GGA-PBEsol predicts that WTiSi4 (space group Cmmm) has a volume of 13.6 Å^3/atom.